Task: estimate the RPBE at r2SCAN's lattice result for a nearest-neighbor Ge_{Si}–F_{i} pair in Si (silicon) (+1 charge state, slightly distorted from Cs to C1 symmetry).
Answer: average F–Si bond length (2 bonds of the defect F, 64-site supercell, single k-point) 1.779 angstrom